First-principles data

Formula	Symmetry	System	Theory	d_min(B–Se), q = +3 [Å]	d_min(B–Se), q = +1 [Å]
rhombohedral Bi2Se3	R-3m, #166	B interstitial defect	r2SCAN+rVV10	2.07	2.08